Computed values

Formula & System & Functional & Remark & Average bond length for the stretching mode [Å] \\
\hline
α-cristobalite SiO2(101) with 4.9 single silanols per nm² & band of the O-H stretch of OH bonded to Hf (one mode per cell) at the reacting site after the step O-HfCl3* + H2O → O-HfCl2(OH)* + HCl (earlier: HfCl4 binds at O-H and loses Cl as HCl), 1.6 nm² cell & rev-vdW-DF2 & the product may have lower forms & 0.973 \\